crystal & symmetry & system & functional & density of states within about 0.2 eV of the Fermi energy [states/eV per atom] & E$_{strained}$ − E$_{unstrained}$ [meV atom⁻¹] & uniaxial stress (tension positive) [GPa] \\
\hline
NbSn$_2$S$_5$Se & P3m1, trigonal & -1.5% uniaxial strain along [11-20] & rev-vdW-DF2 & 0.272 & 1.978 & -1.887 \\